Simulation summary

low-density non-crystalline InGaZnO$_{4}$ (mass density 5.24 g/cm³), O atom (bonded to 2 Ga and 1 Zn; 2.66 Å from the defect) at interstitial H (charge +1; as a hydroxyl; nearest metals Zn at 2.5 Å, Zn at 2.5 Å, In at 2.8 Å, In at 2.8 Å and Ga at 2.9 Å)
functional: r2SCAN
remark: such values missed their lab check; a learned potential made the glass; includes a lasting rearrangement of the glass
quadrupole coupling C_Q of ¹⁷O: -6.46 MHz
field-gradient asymmetry η: 0.67